- scheelite-type silver(I) perrhenate: r²SCAN+rVV10 ρ_calc 7.36 g/cm^3, formation energy with respect to competing phases -151 meV/atom, cohesive energy 5.19 eV/atom [measured: density 7.05 g/cm³ (298 K)]
- MAX-phase GaV2N: r2SCAN ρ_calc 6.61 g/cm^3, formation energy with respect to competing phases 7 meV/atom, cohesive energy 5.11 eV/atom, Fermi-level density of states 0.68 per eV per atom
- monoclinic VOF4 (P21/m): r2SCAN ρ_calc 2.77 g/cm^3, formation energy with respect to competing phases 83 meV/atom, cohesive energy 4.41 eV/atom
- trigonal In4Se5 (P-3m1): r2SCAN ρ_calc 6.08 g/cm^3, formation energy with respect to competing phases 61 meV/atom, cohesive energy 3.10 eV/atom, Fermi-level density of states 0.22 per eV per atom
- titanium carbosilicide MAX phase: r2SCAN ρ_calc 4.51 g/cm^3, formation energy with respect to competing phases -9 meV/atom, cohesive energy 6.59 eV/atom, Fermi-level density of states 0.36 per eV per atom [measured: density 4.52 g/cm³ (theoretical (X-ray) density)]
- Bi4Se5S (C2/m): r²SCAN+rVV10 ρ_calc 7.06 g/cm^3, formation energy with respect to competing phases 87 meV/atom, cohesive energy 3.03 eV/atom
- orthorhombic Sn2OIF (Ccc2): r2SCAN ρ_calc 5.89 g/cm^3, formation energy with respect to competing phases 57 meV/atom, cohesive energy 3.69 eV/atom
- orthorhombic barium magnesium tetrafluoride (Cmc21): r2SCAN ρ_calc 4.54 g/cm^3, formation energy with respect to competing phases 4 meV/atom, cohesive energy 5.23 eV/atom [measured: density 4.5 g/cm³]
- cubic Be2RuSi (Fm-3m): r2SCAN ρ_calc 5.92 g/cm^3, formation energy with respect to competing phases 497 meV/atom, cohesive energy 4.66 eV/atom, Fermi-level density of states 0.50 per eV per atom
- ThZr2Pd (Cmcm): r2SCAN ρ_calc 9.19 g/cm^3, formation energy with respect to competing phases 64 meV/atom, cohesive energy 5.67 eV/atom, Fermi-level density of states 1.11 per eV per atom
- rhombohedral SnY2O2S2 (R-3m): r2SCAN ρ_calc 4.98 g/cm^3, formation energy with respect to competing phases 75 meV/atom, cohesive energy 5.87 eV/atom
- triclinic Zr5YO12 (P1): r2SCAN ρ_calc 5.77 g/cm^3, formation energy with respect to competing phases 87 meV/atom, cohesive energy 7.29 eV/atom
- AuHg2 (I4/mcm): r2SCAN ρ_calc 14.73 g/cm^3, formation energy with respect to competing phases 22 meV/atom, cohesive energy 1.44 eV/atom, Fermi-level density of states 0.27 per eV per atom
- Ca6Mg2O (Fm-3m): r2SCAN ρ_calc 1.89 g/cm^3, formation energy with respect to competing phases 68 meV/atom, cohesive energy 2.78 eV/atom, Fermi-level density of states 0.87 per eV per atom
- Sn4Ge4SeS7 (P21): rev-vdW-DF2 ρ_calc 4.80 g/cm^3, formation energy with respect to competing phases 13 meV/atom
- α1-chromium(II) pyrophosphate (C2/c): r²SCAN+U ρ_calc 3.52 g/cm^3, formation energy with respect to competing phases 39 meV/atom